crystal & space group & functional & result \\
\hline
ordered NaIn$_{1.5}$Ga$_{0.5}$Br$_{3}$ & C2/m & r²SCAN+rVV10 & volume 30.9 Å³ per atom \\
Na2CaPuSe4 & P2/m, No. 10 & r²SCAN+rVV10 & energy above hull 12 meV/atom; cohesive energy 4.10 eV/atom; density 5.22 g/cm³; formation energy with spin-orbit coupling -1.734 eV/atom \\
Hf4InC2Te & P-6m2 & DFT (r2SCAN) & permittivity at 633 nm (ε1) 0.57; permittivity at 633 nm (ε2) 14 \\
Hf$_{5}$Rh$_{4}$Pd & P4/mmm & DFT (r2SCAN) & states at the Fermi level 0.71 per eV per atom \\